Computed values

According to r2SCAN, La2S6TiV (P2_1/c) has a band gap pressure coefficient of -13.7 meV/GPa, a calculated V(dE_g/dV) of 1.12 eV, a calculated change in the smallest direct energy gap per unit volumetric strain of 0.98 eV, a logarithmic volume derivative of the magnetic moment of 0.36 and an incompressibility K of 82.2 GPa. According to r2SCAN, AgBiMg2 (P4/mmm) has a N_4d(E_F) of Ag in states/(eV·Ag atom) of 0.035, a N_6s(E_F) of Bi in states/(eV·Bi atom) of 0.029 and a N_6p(E_F) of Bi in states/(eV·Bi atom) of 0.26. According to r2SCAN, Y2AuGa2 (C2/m) has a mean atoms-in-molecules (AIM) charge on Y of 1.66 e, a mean atoms-in-molecules (AIM) charge on Au of -1.60 e and a mean atoms-in-molecules (AIM) charge on Ga of -0.87 e. According to r2SCAN, Sr4InSn3 (Pmm2) has an electron occupation of the 5p subshell per tin atom of 3.6 and an occupied Sn 5p band centre relative to E_F of -1.91 eV. According to r2SCAN+rVV10, Ge2I6Sn (C2/m) has an average Bader volume per Sn atom of 24.6 Å³, an average Bader volume per Ge atom of 19.5 Å³ and an average Bader volume per I atom of 45.5 Å³. At the r2SCAN level, NiRhCuSn (F-43m) shows an imaginary part of the interband dielectric function at 0.5 eV of 32, an imaginary part of the interband dielectric function at 0.75 eV of 19, an imaginary part of the interband dielectric function at 1 eV of 20, an imaginary part of the interband dielectric function at 1.25 eV of 21, an imaginary part of the interband dielectric function at 1.5 eV of 17 and an imaginary part of the interband dielectric function at 2 eV of 13. At the r2SCAN level, Al3MoSc4 (I4/mmm) shows a Fermi-level density of states of 0.39 per eV per atom. According to r2SCAN, Au8TiZn2 (C2/m) has a Fermi-level density of states of 0.39 per eV per atom.